[GGA-PBE] orthorhombic TiVO4 (010) surface (space group Cmmm), t_film = 6.6 Å: surface energy γ = 0.2 J/m^2
[DFT-LDA] beta1-NiZn (110) surface (space group P4/mmm), t_film = 3.8 Å (remark: doubtful: it includes the strain energy of another functional's geometry): surface energy γ = 2.5 J/m^2
[PW91] β-NiAl (110) surface, t_film = 14.2 Å (remark: doubtful: it includes the strain energy of another functional's geometry): surface energy γ = 1.5 J/m^2
[SevenNet-l3i5 (machine-learned potential)] orthorhombic MnP (100) surface (space group Pnma), t_film = 7.7 Å: surface energy γ = 2.3 J/m^2